Simulation summary

Within DFT (LDA), Rb3Ca2Cl7 (space group I4/mmm) is found to have an electron band mass of 0.42 mₑ. Within DFT-PBEsol, NaCl-type strontium selenide (+1% equibiaxial strain in (001)) (remark: doubtful) is found to have an electron band mass of 0.38 mₑ.